Calculated properties

Zr3CN (R32) | PBE | computed band gap: 0.0 eV
HfSe2, two-dimensional crystal, 2L, θ = 180°, Se atop Hf | PBE+D3(BJ) | computed band gap: 0.4 eV
NTa2 (R-3m) | PBEsol | computed band gap: 0.0 eV [expt.: NTa2 (phase not stated): band gap = 0 eV (metallic, no gap)]
PbCl2, sheet | PBEsol | computed band gap: 3.0 eV
Ag2NbO6Ta (R-3), (1+1) SL | WC | computed band gap: 1.5 eV
HfS4Se4Sn3 (R3m), (1+1) SL | HSE06@PBE | computed band gap: 0.9 eV
marcasite FeS2 (Pnnm) | PBE+U | computed band gap: 1.3 eV
CaMg2Bi2 (P-3m1) | HSE06@PBE | computed band gap: 1.1 eV